compound  symmetry  method  remark  top optical phonon [cm⁻¹]
OsAl2B2  P4/mbm  SevenNet-0 (machine-learned potential)  without LO-TO splitting  798